Calculated properties

r²SCAN run on tetragonal DyNiB4 [I4/mmm] finished: imaginary dielectric function ε_2 (interband only) at 0.5 eV = 46, imaginary dielectric function ε_2 (interband only) at 0.75 eV = 40, imaginary dielectric function ε_2 (interband only) at 1 eV = 22, imaginary dielectric function ε_2 (interband only) at 1.25 eV = 22, imaginary dielectric function ε_2 (interband only) at 1.5 eV = 21, imaginary dielectric function ε_2 (interband only) at 2 eV = 17
r²SCAN run on Na2MgPdH6 [P4/mmm] finished: first-neighbor distance r(Pd–H) = 1.68 Å, first-neighbor distance r(Mg–H) = 1.87 Å, first-neighbor distance r(Na–H) = 2.50 Å
r²SCAN run on tetragonal TiW2Mn [P4/nmm] finished: density of states at the Fermi energy including spin-orbit interaction = 0.48 per eV per atom, cohesive energy with SOC = 5.77 eV per atom
r2SCAN+rVV10 run on rhombohedral zinc thiogallate (ZnGa2S4) [R-3m] finished: first-neighbor distance r(Ga–S) = 2.19 Å, first-neighbor distance r(Zn–S) = 2.48 Å
r²SCAN run on HoAuIn [P-62m] finished: imaginary dielectric function ε_2 (interband only) at 3 eV = 17, imaginary dielectric function ε_2 (interband only) at 5 eV = 5.6
r²SCAN run on orthorhombic NbRh6Ga5 [Immm] finished: formation energy = -0.68 eV per atom
r2SCAN+U run on tetragonal Cs2WOF5 [I4mm] finished: magnetization = 0.060 T
r²SCAN run on cubic HfTiMnRu [F-43m] finished: reflectivity at 450 nm = 51 %, reflectivity at 550 nm = 51 %, reflectivity at 633 nm = 50 %, reflectivity at 650 nm = 52 %